Calculated properties

LiCu₃Si(001) slab [Cmcm] / RPBE / adsorption energy of CO by RPBE -0.50 eV
YTa3N6 [P21/m], (10-3) surface, slab: large / RPBE / adsorption energy of CO by RPBE -0.33 eV
Pd3Se4 [Fd-3m], (111) surface / RPBE / adsorption energy of CO by RPBE -0.94 eV / adsorption energy of COOH by RPBE -0.27 eV / adsorption energy of CO less that of COOH by RPBE -0.67 eV
Fe5Ni3 [P4/mmm], (104) surface / RPBE / adsorption energy of CO by RPBE -1.45 eV / adsorption energy of COOH by RPBE -0.76 eV / adsorption energy of CO less that of COOH by RPBE -0.69 eV
NiRh₃Al₄(110) slab [P4/mmm] / RPBE / adsorption energy of CO by RPBE -1.49 eV
β-Ag₂Te(304̄) slab [P2₁/c] / RPBE (remark: relaxed again to a volume 10% larger than its try's) / adsorption energy of CO by RPBE -0.17 eV
HfTaC2 [R-3m], (10-14) surface / RPBE / adsorption energy of CO by RPBE -0.54 eV
HfZr₃N₄(101̄0) slab [P3̄m1], slab: large / RPBE / adsorption energy of CO by RPBE -1.262 eV
SC16 GaAs(111) slab [Pa3̄] / RPBE / adsorption energy of CO by RPBE -0.02 eV
CaHf₂Ir₃(001) slab [P4/mmm] / RPBE / adsorption energy of CO by RPBE -1.042 eV
CuGePTe(011̄2) slab [R3m] / RPBE (remark: relaxed again to a volume 8% larger than its try's) / adsorption energy of CO by RPBE -0.53 eV / adsorption energy of COOH by RPBE -0.77 eV / adsorption energy of CO less that of COOH by RPBE 0.24 eV